alpha-GeSe (Pnma) by optB86b-vdW -> formation energy -0.25 eV per atom; vs observed: formation enthalpy -50.3 kJ/mol (298.15 K)
Mn₆IrGa (331) surface (Fm3̄m) by r2SCAN -> surface energy 1.75 J/m²
arsenopyrite-type FeAsTe by r2SCAN -> shear modulus 99 GPa, Young's modulus 232 GPa
NiTh₅N₄ (Cmcm) by r2SCAN -> density 11.76 g/cm³, energy above competing phases 26 meV/atom, cohesive energy 6.79 eV/atom, states at Fermi level 0.60 per eV per atom
columbite TiO₂ by r2SCAN -> shear modulus 94 GPa, Young's modulus 247 GPa; vs observed: TiO2 (phase not stated): Young's modulus 283 GPa (298 K, isotropic average from single-crystal elastic constants); TiO2 (tetragonal): shear modulus 113 GPa (polycrystal, 293 K)
Ta₂CN (I4₁/amd) by r2SCAN -> computed band gap 0.00 eV
SnIrTeSe₆ (P3̄m1) by r²SCAN+rVV10 -> formation energy -0.22 eV per atom
ZrNb3Fe8 (I-42d) by r2SCAN -> shear modulus 90 GPa, Young's modulus 229 GPa
K2Na7Sb3 (P-3m1) by HSEsol -> formation energy -0.51 eV per atom
Sc₃TiO₂N₂ (R3̄m) by r2SCAN -> density 4.71 g/cm³, energy above competing phases 92 meV/atom, cohesive energy 6.65 eV/atom, states at Fermi level 0.37 per eV per atom
TlLaO₃ (Pnma) by HSE06 -> computed band gap 1.97 eV
LaCuSiTe4 (P4/nbm) by r²SCAN+rVV10 -> formation energy -0.68 eV per atom